Simulation summary

gas-phase reaction SiMe3(NEt2) → SiMe3(NHEt) + C2H4 / transition-state theory on r²SCAN-D4//PBE0-D3(BJ) (remark: not checked against measurements) / decadic logarithm of k∞ in s⁻¹ at a temperature of 200 °C: -16.7 / decadic logarithm of k∞ in s⁻¹ at a temperature of 300 °C: -11.5 / decadic logarithm of k∞ in s⁻¹ at a temperature of 400 °C: -7.8
gas-phase reaction Li(OiPr) → Li(OH) + propene / transition-state theory on r²SCAN-D4//PBE0-D3(BJ) (remark: not checked against measurements) / decadic logarithm of k∞ in s⁻¹ at a temperature of 200 °C: -12.8 / decadic logarithm of k∞ in s⁻¹ at a temperature of 300 °C: -8.2 / decadic logarithm of k∞ in s⁻¹ at a temperature of 400 °C: -5.0